Computed values

1. bare GaAs(110), N atom (bonded to 2 H and N, and to Ga of the surface) of intact adsorbed N2H4, coverage 0.74 per nm²: r²SCAN+rVV10 shortest N–H bond 1.02 Å, max. N-H bond distance 1.03 Å, r(N-N) 1.44 Å, N(adsorbate)-Ga(surface) bond distance 2.10 Å, vertical distance above the highest heavy atom of the adsorbate-free surface 1.1 Å
2. β-Si3N4(10-10) (4.5 NH2/nm², 4.5 NH/nm²), surface N atom (bonded to 3 H and Si; donating an H bond to Br, donating 2 H bonds to N; level with the adsorbate-free surface's top heavy atom) beside reacted HBr (split into Br (with no bond to the surface) and H (on N)), adsorbed at an areal density of 0.76/nm²: r²SCAN+rVV10 (remark: other products may be lower) shortest N–H bond 1.03 Å, max. N-H bond distance 1.05 Å, r(N-Si) 1.83 Å, r(H···N) of the shortest donated H-bond 1.89 Å, d(H···Br) of the donated H-bond 2.27 Å
3. NH2-functionalized α-cristobalite SiO2(101) (4.9 groups/nm²), surface N atom (bonded to 2 H, and to O of the adsorbate; donating an H bond to N; 0.7 Å above the adsorbate-free surface's top heavy atom) beside reacted O3 (split into H2NO (with NH2 from the slab, with no bond to the surface) and O2 (on Si)), adsorbed at an areal density of 0.61/nm²: r²SCAN+rVV10 (remark: one of several forms of this termination; the surface is metastable, as it has a lower form; other products may be lower) shortest N–H bond 1.02 Å, max. N-H bond distance 1.03 Å, substrate–adsorbate bond distance d(N–O) 1.28 Å, d(H···N) of the donated H-bond 2.11 Å